Relaxed structures from a DFT study of S on As's site at the Ga core of the Frank partial of vacancy type in GaAs (F-43m)

They can include metastable forms and reference structures, such as a clean host or a free molecule. Learned potentials proposed many of the starting structures, and made any amorphous part.

The defect in the dipole's cell (As307Ga308S, charge +1), relaxed in r2SCAN:
616
Lattice="21.3215 -21.2769 -1.8854 20.0624 21.2769 1.9412 0 0 16.0337" pbc="T T T"
As 23.971 -11.876 0.05
Ga 26.29 -11.041 0.028
As 26.295 -8.583 0.032
Ga 28.542 -7.614 0.007
As 33.075 -7.454 0.033
Ga 7.867 -6.634 0.043
As 28.514 -5.206 0.022
Ga 24.011 -4.544 0.041
As 7.917 -4.167 0.03
Ga 30.556 -3.879 0.034
Ga 10.282 -3.613 -0.032
Ga 3.354 -2.949 0.026
As 24.103 -2.109 0.039
Ga 29.541 -1.697 0.035
Ga 26.364 -1.221 0.022
As 3.497 -0.469 0.042
As 37.708 -0.356 0.049
As 19.105 -18.346 0.091
Ga 21.491 -17.58 0.093
As 21.583 -15.119 0.072
Ga 23.94 -14.339 0.06
Ga 16.945 -14.101 0.076
As 17.001 -11.636 0.07
Ga 19.347 -10.95 0.064
Ga 12.43 -10.4 0.078
As 19.379 -8.5 0.062
As 12.441 -7.945 0.092
Ga 21.702 -7.755 0.052
Ga 14.813 -7.389 0.06
Ga 35.278 -6.261 0.053
As 21.71 -5.31 0.053
As 14.848 -4.958 0.061
Ga 17.195 -4.329 0.067
As 35.28 -3.736 0.051
Ga 37.634 -2.85 0.053
As 17.248 -1.911 0.088
Ga 19.562 -1.175 0.068
Ga 12.708 -0.593 0.094
Ga 14.957 2.115 0.216
As 12.601 1.738 0.87
Ga 9.474 7.568 1.786
As 7.361 6.182 1.939
As 14.092 7.652 1.923
As 9.535 10.027 1.876
As 16.305 11.023 1.949
Ga 11.686 11.333 1.912
Ga 27.461 -14.291 2.035
As 27.476 -11.789 2.04
Ga 29.689 -10.623 2.015
As 29.764 -8.159 2.031
Ga 25.153 -7.768 2.039
Ga 31.895 -6.782 2.039
As 25.153 -5.316 2.041
Ga 27.411 -4.386 2.026
As 31.888 -4.272 2.04
As 4.509 -3.829 2.027
Ga 6.901 -3.159 2.03
Ga 34.051 -2.933 2.046
As 27.728 -1.954 2.029
Ga 22.997 -1.249 2.048
As 7.175 -0.65 2.022
As 34.062 -0.306 2.04
Ga 4.816 0.319 2.019
Ga 31.87 0.995 2.029
As 22.99 1.179 2.045
Ga 25.295 1.957 2.033
As 4.969 2.818 2.01
As 32.154 3.478 2.02
Ga 7.377 3.606 2.018
Ga 34.538 4.032 2.023
As 25.299 4.366 2.025
As 18.537 4.521 2.043
Ga 27.645 4.929 2.02
Ga 20.824 5.299 2.025
As 34.65 6.519 2.012
As 27.723 7.363 2.004
As 20.844 7.74 1.991
Ga 30.102 7.866 2.008
Ga 23.156 8.478 1.996
Ga 16.335 8.58 1.961
As 30.123 10.325 1.999
As 23.187 10.924 1.979
Ga 25.527 11.607 1.987
Ga 18.606 11.863 1.959
As 25.563 14.054 1.975
As 18.636 14.319 1.954
Ga 20.968 15.111 1.966
As 21.046 17.565 1.958
As 22.679 -18.409 2.102
Ga 17.935 -17.492 2.093
As 25.119 -15.149 2.067
As 18.061 -15.013 2.08
Ga 20.423 -14.279 2.077
As 20.48 -11.816 2.067
As 13.547 -11.334 2.07
Ga 22.816 -11.046 2.056
Ga 15.9 -10.716 2.074
As 22.843 -8.588 2.053
As 15.922 -8.266 2.074
As 8.948 -7.563 2.06
Ga 18.271 -7.623 2.067
Ga 11.304 -6.959 2.068
As 18.297 -5.186 2.071
As 11.324 -4.477 2.07
Ga 20.611 -4.455 2.06
Ga 13.736 -4.114 2.067
As 20.691 -2.018 2.062
As 13.709 -1.719 2.074
Ga 16.087 -1.077 2.081
Ga 38.949 0.452 2.052
As 16.258 1.314 2.092
Ga 18.524 2.091 2.062
Ga 13.994 5.258 2.127
As 11.571 4.743 2.538
As 12.747 1.497 3.385
As 10.851 6.882 3.663
Ga 12.898 8.278 3.906
As 12.892 10.711 3.924
As 15.157 14.248 3.948
Ga 26.277 -11.041 4.045
As 26.285 -8.581 4.046
As 12.447 -7.935 4.045
Ga 28.516 -7.581 4.027
As 33.076 -7.467 4.042
As 28.5 -5.183 4.038
Ga 24.015 -4.547 4.049
Ga 30.553 -3.876 4.041
As 35.276 -3.736 4.049
Ga 3.36 -2.952 4.018
Ga 29.539 -1.695 4.016
Ga 26.368 -1.228 4.045
As 3.501 -0.474 4
Ga 1.161 0.397 3.996
As 30.532 0.501 4.038
Ga 35.353 0.517 4.036
As 26.398 1.153 4.045
Ga 21.861 2.017 4.05
Ga 15.043 2.109 4.027
As 8.554 2.608 4.047
As 35.614 3.047 4.031
Ga 3.749 3.651 3.996
As 28.735 4.12 4.042
As 21.914 4.454 4.037
Ga 31.122 4.481 4.037
Ga 24.218 5.197 4.046
Ga 17.431 5.342 4.045
As 31.21 6.939 4.016
Ga 33.574 7.482 4.019
As 24.268 7.633 4.005
As 17.437 7.777 3.986
Ga 26.611 8.275 3.988
Ga 19.731 8.579 3.994
As 26.643 10.711 3.983
As 19.744 11.03 3.97
Ga 29.019 11.253 4.001
Ga 15.129 11.77 3.95
Ga 22.065 11.789 3.973
As 22.132 14.246 3.98
Ga 24.48 14.982 3.973
Ga 17.472 15.134 3.954
As 17.5 17.599 3.951
Ga 19.867 18.39 3.955
As 19.969 20.867 3.953
As 19.105 -18.345 4.102
Ga 21.492 -17.584 4.107
As 21.581 -15.121 4.085
Ga 23.937 -14.343 4.075
Ga 16.944 -14.108 4.082
As 23.963 -11.878 4.063
As 17.001 -11.642 4.075
Ga 19.348 -10.951 4.072
Ga 12.439 -10.39 4.06
As 19.381 -8.501 4.069
Ga 21.705 -7.757 4.059
Ga 14.814 -7.369 4.084
Ga 7.852 -6.63 4.068
Ga 35.273 -6.261 4.056
As 21.714 -5.312 4.061
As 14.84 -4.933 4.094
Ga 17.192 -4.325 4.076
As 7.899 -4.162 4.061
Ga 37.628 -2.846 4.061
As 24.105 -2.112 4.053
As 17.248 -1.906 4.067
Ga 19.562 -1.168 4.056
Ga 12.712 -0.787 4.133
As 37.705 -0.353 4.053
Ga 8.247 0.107 4.149
As 19.563 1.264 4.092
As 15.171 4.502 4.087
Ga 10.272 -3.641 4.177
Ga 11.029 3.088 4.252
As 10.353 -1.223 4.816
Ga 28.612 1.83 4.799
Ga 9.56 7.325 5.788
As 9.6 9.875 5.832
As 7.349 6.144 5.901
As 13.995 7.523 5.939
Ga 11.685 11.311 5.925
Ga 20.951 15.109 5.941
Ga 27.495 -14.312 6.048
As 27.491 -11.806 6.036
Ga 29.718 -10.667 5.957
As 29.776 -8.188 6.004
Ga 31.892 -6.78 6.038
Ga 27.41 -4.378 6.046
As 31.888 -4.267 6.046
As 4.446 -3.856 6.042
As 27.747 -1.949 6.045
As 34.123 -0.336 6.049
Ga 4.666 0.339 6.03
Ga 31.929 0.874 6.039
Ga 25.222 1.914 6.039
As 4.952 2.819 6
As 32.151 3.414 6.029
Ga 7.377 3.598 6.018
Ga 34.524 4.022 6.034
As 25.342 4.345 6.028
Ga 27.671 5.062 6.025
Ga 20.809 5.289 6.043
As 34.648 6.51 6.026
As 27.711 7.46 6.011
As 20.856 7.736 5.997
Ga 30.108 7.884 6.015
Ga 16.25 8.512 5.979
Ga 23.164 8.484 6.011
As 30.133 10.338 6.006
As 23.192 10.944 5.984
As 16.28 10.977 5.962
Ga 25.545 11.576 5.997
Ga 18.585 11.834 5.964
As 25.541 14.031 5.985
As 18.63 14.297 5.98
As 21.051 17.558 5.98
As 22.69 -18.407 6.114
Ga 17.932 -17.491 6.103
As 25.137 -15.15 6.075
As 18.059 -15.012 6.09
Ga 20.419 -14.278 6.086
As 20.478 -11.815 6.077
As 13.537 -11.314 6.077
Ga 22.812 -11.044 6.067
Ga 15.899 -10.729 6.079
As 22.842 -8.586 6.064
As 15.924 -8.285 6.076
Ga 25.151 -7.763 6.052
As 8.97 -7.573 6.061
Ga 18.27 -7.628 6.075
Ga 11.36 -7.089 6.077
As 25.153 -5.312 6.054
As 18.293 -5.194 6.077
As 11.412 -4.663 6.084
Ga 20.606 -4.461 6.065
Ga 13.749 -4.01 6.101
Ga 6.836 -3.179 6.064
Ga 34.065 -2.948 6.054
As 20.663 -2.027 6.068
As 13.857 -1.566 6.142
Ga 22.974 -1.261 6.055
Ga 16.208 -1.033 6.088
As 6.917 -0.648 6.083
Ga 38.953 0.454 6.059
As 22.944 1.168 6.051
As 16.059 1.369 6.134
Ga 18.391 2.108 6.08
As 18.509 4.536 6.07
Ga 13.899 5.073 6.074
As 12.112 3.427 6.384
As 10.384 -1.186 7.342
Ga 28.612 1.831 7.273
As 10.707 6.858 7.843
Ga 12.831 8.199 7.936
As 12.875 10.662 7.935
Ga 26.29 -11.041 8.045
As 26.294 -8.584 8.049
Ga 28.541 -7.614 8.024
As 33.071 -7.454 8.049
As 28.514 -5.206 8.039
Ga 10.283 -3.615 7.984
Ga 26.365 -1.223 8.038
Ga 8.333 0.204 7.962
Ga 1.159 0.399 8.035
As 30.531 0.501 8.038
As 26.399 1.157 8.034
As 8.586 2.816 8.045
As 35.614 3.044 8.039
Ga 3.769 3.651 8.005
As 28.735 4.126 8.012
As 21.923 4.45 8.04
Ga 31.124 4.481 8.018
Ga 24.225 5.19 8.015
As 31.211 6.94 8.018
Ga 33.571 7.496 8.024
As 24.271 7.625 8.013
As 17.454 7.789 7.982
Ga 26.614 8.268 8.033
Ga 19.751 8.586 7.992
As 26.644 10.703 8.012
As 19.746 11.053 7.98
Ga 29.018 11.247 8.01
Ga 15.107 11.755 7.957
Ga 22.074 11.764 7.991
As 15.139 14.242 7.951
S 22.11 14.247 7.981
Ga 24.483 14.962 7.988
Ga 17.448 15.138 7.963
As 17.496 17.604 7.955
Ga 19.861 18.41 7.965
As 19.991 20.881 7.956
As 19.105 -18.346 8.108
Ga 21.49 -17.58 8.111
As 21.582 -15.119 8.089
Ga 23.94 -14.339 8.077
Ga 16.945 -14.102 8.094
As 23.97 -11.876 8.067
As 17.001 -11.637 8.087
Ga 19.348 -10.95 8.082
Ga 12.432 -10.402 8.094
As 19.38 -8.5 8.079
As 12.444 -7.947 8.106
Ga 21.703 -7.755 8.069
Ga 14.815 -7.389 8.076
Ga 7.861 -6.633 8.051
Ga 35.271 -6.26 8.069
As 21.711 -5.31 8.07
As 14.849 -4.958 8.077
Ga 24.011 -4.545 8.058
Ga 17.196 -4.328 8.083
As 7.915 -4.169 8.05
Ga 30.555 -3.879 8.052
As 35.276 -3.735 8.066
Ga 3.36 -2.948 8.057
Ga 37.629 -2.847 8.074
As 24.104 -2.11 8.056
As 17.248 -1.91 8.105
Ga 29.541 -1.698 8.052
Ga 19.563 -1.174 8.085
Ga 12.707 -0.59 8.111
As 3.496 -0.47 8.059
As 37.706 -0.354 8.066
Ga 35.353 0.515 8.062
As 19.569 1.258 8.053
Ga 21.866 2.014 8.056
As 15.116 4.524 8.117
Ga 17.392 5.352 8.079
Ga 14.959 2.119 8.233
Ga 10.736 4.349 8.162
As 12.602 1.742 8.886
Ga 9.474 7.567 9.802
As 14.094 7.654 9.94
As 9.535 10.027 9.892
Ga 11.685 11.333 9.929
Ga 29.689 -10.623 10.031
As 29.764 -8.159 10.048
Ga 27.411 -4.387 10.043
As 27.728 -1.955 10.047
As 7.174 -0.651 10.041
Ga 4.816 0.32 10.04
Ga 31.87 0.995 10.047
Ga 25.296 1.955 10.049
As 4.969 2.818 10.027
As 32.154 3.477 10.038
Ga 7.378 3.606 10.034
Ga 34.539 4.032 10.041
As 25.301 4.363 10.039
Ga 27.646 4.926 10.037
Ga 20.826 5.3 10.042
As 7.361 6.182 9.954
As 34.65 6.518 10.03
As 27.725 7.361 10.022
As 20.844 7.745 10.011
Ga 30.105 7.864 10.024
Ga 23.154 8.482 10.005
Ga 16.337 8.579 9.981
As 30.125 10.322 10.016
As 23.191 10.944 10.005
As 16.304 11.023 9.966
Ga 25.54 11.596 10.005
Ga 18.606 11.855 9.992
As 25.543 14.045 10
As 18.64 14.312 9.954
Ga 20.958 15.116 10.012
As 21.054 17.562 9.958
As 22.678 -18.41 10.118
Ga 17.935 -17.492 10.111
As 25.118 -15.149 10.083
As 18.062 -15.014 10.097
Ga 20.423 -14.279 10.095
Ga 27.461 -14.291 10.051
As 20.48 -11.816 10.085
As 27.476 -11.789 10.056
As 13.547 -11.334 10.088
Ga 22.816 -11.046 10.073
Ga 15.9 -10.716 10.091
As 22.843 -8.588 10.071
As 15.922 -8.266 10.091
Ga 25.153 -7.768 10.057
As 8.949 -7.563 10.067
Ga 18.271 -7.623 10.084
Ga 11.304 -6.959 10.077
Ga 31.895 -6.782 10.057
As 25.153 -5.317 10.059
As 18.297 -5.187 10.088
As 11.324 -4.476 10.086
Ga 20.611 -4.455 10.077
As 31.888 -4.272 10.057
Ga 13.736 -4.112 10.082
As 4.509 -3.829 10.054
Ga 6.901 -3.16 10.054
Ga 34.051 -2.933 10.065
As 20.691 -2.018 10.078
As 13.709 -1.718 10.091
Ga 22.997 -1.25 10.065
Ga 16.088 -1.076 10.097
As 34.062 -0.306 10.058
Ga 38.949 0.451 10.067
As 22.99 1.179 10.061
As 16.259 1.316 10.108
Ga 18.525 2.093 10.078
As 18.538 4.524 10.06
Ga 13.996 5.26 10.144
As 11.572 4.744 10.554
As 12.747 1.499 11.401
As 10.851 6.883 11.679
Ga 12.898 8.278 11.922
As 12.892 10.712 11.939
Ga 28.518 -7.581 12.045
Ga 3.355 -2.952 12.05
Ga 29.54 -1.696 12.035
As 3.502 -0.473 12.018
Ga 1.161 0.394 12.011
Ga 15.044 2.11 12.044
As 35.615 3.046 12.049
Ga 3.748 3.651 12.012
As 31.21 6.939 12.034
Ga 33.575 7.482 12.037
As 24.269 7.633 12.014
As 17.437 7.777 12.005
Ga 26.612 8.275 12.004
Ga 19.732 8.579 12.018
As 26.643 10.711 12.007
As 19.745 11.03 11.997
Ga 29.019 11.253 12.016
Ga 15.129 11.77 11.971
Ga 22.066 11.789 12.011
As 15.157 14.249 11.955
As 22.132 14.246 11.981
Ga 24.48 14.982 12.01
Ga 17.473 15.134 11.975
As 17.501 17.599 11.962
Ga 19.868 18.39 11.975
As 19.969 20.867 11.961
As 19.105 -18.346 12.119
Ga 21.492 -17.585 12.124
As 21.581 -15.122 12.102
Ga 23.937 -14.343 12.091
Ga 16.943 -14.107 12.099
As 23.963 -11.878 12.08
As 17.001 -11.642 12.092
Ga 19.348 -10.951 12.089
Ga 26.278 -11.041 12.062
Ga 12.437 -10.388 12.076
As 26.286 -8.581 12.064
As 19.381 -8.502 12.087
As 12.444 -7.933 12.059
Ga 21.704 -7.757 12.077
As 33.081 -7.467 12.057
Ga 14.812 -7.369 12.1
Ga 7.86 -6.63 12.076
Ga 35.28 -6.262 12.072
As 21.714 -5.312 12.078
As 28.501 -5.183 12.055
As 14.839 -4.932 12.11
Ga 24.015 -4.547 12.066
Ga 17.191 -4.325 12.093
As 7.902 -4.16 12.081
Ga 30.554 -3.876 12.059
As 35.28 -3.736 12.065
Ga 37.634 -2.849 12.081
As 24.105 -2.112 12.07
As 17.248 -1.906 12.083
Ga 19.562 -1.168 12.073
Ga 26.368 -1.228 12.062
As 37.707 -0.355 12.07
As 30.532 0.501 12.056
Ga 35.355 0.516 12.053
As 26.398 1.153 12.062
As 19.563 1.264 12.108
Ga 21.862 2.017 12.066
As 8.556 2.614 12.062
As 28.735 4.12 12.06
As 15.171 4.503 12.104
As 21.914 4.454 12.053
Ga 31.122 4.48 12.055
Ga 24.218 5.197 12.056
Ga 17.432 5.343 12.063
Ga 10.272 -3.638 12.193
Ga 12.713 -0.785 12.15
Ga 8.251 0.114 12.166
Ga 11.03 3.091 12.269
As 10.355 -1.22 12.832
Ga 28.612 1.83 12.817
Ga 9.56 7.326 13.804
As 9.601 9.876 13.848
As 7.349 6.146 13.918
Ga 11.686 11.311 13.942
Ga 29.719 -10.666 13.974
As 29.78 -8.187 14.021
Ga 4.668 0.342 14.047
As 4.952 2.822 14.016
As 32.151 3.414 14.047
Ga 7.377 3.6 14.035
As 25.34 4.348 14.043
Ga 27.67 5.063 14.041
As 34.647 6.51 14.043
As 13.993 7.522 13.956
As 27.709 7.461 14.029
As 20.856 7.732 14.017
Ga 30.106 7.886 14.031
Ga 16.247 8.511 13.998
Ga 23.166 8.479 14.021
As 30.131 10.34 14.024
As 23.189 10.923 14.01
As 16.28 10.976 13.979
Ga 25.532 11.587 14.015
Ga 18.585 11.84 13.996
As 25.562 14.04 14.01
As 18.627 14.303 13.98
Ga 20.961 15.102 13.988
As 21.044 17.56 13.979
As 22.69 -18.409 14.132
Ga 17.933 -17.491 14.119
As 25.137 -15.15 14.092
As 18.059 -15.012 14.107
Ga 20.419 -14.278 14.103
Ga 27.495 -14.312 14.065
As 20.478 -11.815 14.094
As 27.492 -11.805 14.053
As 13.535 -11.313 14.094
Ga 22.813 -11.044 14.084
Ga 15.897 -10.729 14.096
As 22.842 -8.586 14.081
As 15.921 -8.284 14.093
Ga 25.151 -7.763 14.069
As 8.971 -7.57 14.078
Ga 18.267 -7.628 14.091
Ga 11.358 -7.088 14.094
Ga 31.898 -6.78 14.055
As 25.153 -5.312 14.071
As 18.292 -5.194 14.093
As 11.412 -4.661 14.1
Ga 20.606 -4.461 14.082
Ga 27.41 -4.378 14.063
As 31.89 -4.267 14.063
Ga 13.749 -4.01 14.117
As 4.471 -3.846 14.059
Ga 6.84 -3.16 14.081
Ga 34.069 -2.951 14.071
As 20.663 -2.027 14.084
As 27.746 -1.949 14.063
Ga 22.974 -1.26 14.072
Ga 16.208 -1.034 14.104
As 6.925 -0.634 14.101
As 34.124 -0.337 14.066
Ga 38.956 0.452 14.076
Ga 31.93 0.873 14.057
As 22.944 1.168 14.067
Ga 25.221 1.916 14.055
Ga 18.39 2.106 14.097
Ga 34.524 4.022 14.051
As 18.508 4.533 14.087
Ga 13.898 5.072 14.091
Ga 20.807 5.288 14.059
As 13.858 -1.566 14.158
As 16.058 1.368 14.151
As 12.11 3.427 14.403
Ga 28.612 1.832 15.29
As 10.385 -1.184 15.358
As 10.706 6.861 15.86
Ga 8.338 0.211 15.979
Ga 3.768 3.651 16.022
As 28.733 4.127 16.029
Ga 31.122 4.483 16.035
Ga 24.225 5.191 16.032
As 31.208 6.942 16.035
Ga 33.569 7.497 16.04
As 24.268 7.623 16.03
As 17.445 7.776 15.998
Ga 12.83 8.199 15.953
Ga 26.608 8.274 16.05
Ga 19.737 8.579 16.009
As 12.874 10.662 15.952
As 26.638 10.709 16.029
As 19.747 11.028 15.997
Ga 29.011 11.251 16.027
Ga 15.107 11.755 15.974
Ga 22.067 11.793 16.007
As 15.143 14.242 15.968
As 22.111 14.248 15.997
Ga 24.459 14.965 16.005
Ga 17.459 15.13 15.98
As 17.503 17.599 15.972
Ga 19.872 18.404 15.982
As 19.992 20.879 15.973
Ga 1.16 0.396 16.053
As 30.53 0.502 16.055
Ga 35.356 0.514 16.078
As 26.398 1.16 16.051
As 19.569 1.257 16.07
Ga 21.865 2.014 16.073
As 8.586 2.821 16.062
As 35.614 3.044 16.056
As 21.922 4.449 16.057
As 15.111 4.519 16.134
Ga 17.386 5.345 16.096
Ga 10.734 4.354 16.178
